First-principles data

Calculations on ErTmAu2 in Fm-3m, no. 225 with phonons alone in r2SCAN, at 300 K yield an electron MFP at room temperature from r²SCAN of 5.3 nm.
Calculations on Zr2AlN MAX phase with phonons alone in r2SCAN, at 300 K yield an electron MFP at room temperature from r²SCAN of 7.1 nm.
With phonons alone in r2SCAN, at 300 K, we obtain for LaRh in P63/mmc an electron MFP at room temperature from r²SCAN of 13.9 nm.